Computed values

r2SCAN+U+rVV10 predicts that CrPaCl6 in C2/m has an energy above the convex hull of 41 meV/atom, a ρ of 3.82 g/cm3 and a formation energy per atom including spin-orbit coupling of -1.841 eV atom⁻¹.